Simulation summary

Sc<sub>2</sub>Zr<sub>3</sub>Fe<sub>2</sub> [C2/m, no. 12], at a temperature of 300 K
functional: r2SCAN meta-GGA
remark: metallic, and in good metals electrons carry most of the heat; the lattice part leaves out scattering by electrons, so may be too high
lattice thermal conductivity: 5.6 W/mK
isotopically pure lattice thermal conductivity: 5.7 W/mK
lattice contribution to the thermal conductivity with 100 nm grains: 4.2 W/mK
lattice component of thermal diffusivity: 2.8 mm²/s
ρc_v: 1.98 MJ/(m³ K)
C<sub>v</sub>-weighted anharmonic phonon linewidth as % of frequency: 0.86